formula & space group & case & method & result \\
\hline
francium sodium iodide (Fr$_{2}$Na$_{3}$I$_{5}$) & C2/m, no. 12 & (010)-oriented surface, 4.9 Å film & DFT-HSE06 & electron affinity 1.45 eV \\
La$_{2}$OS$_{2}$ & Ibam, no. 72 & substitutional N on the O site (NO), 1 in 6 & DFT-r2SCAN & net spin moment of the cell 1 μB; largest spin moment on one atom 0.606 μB \\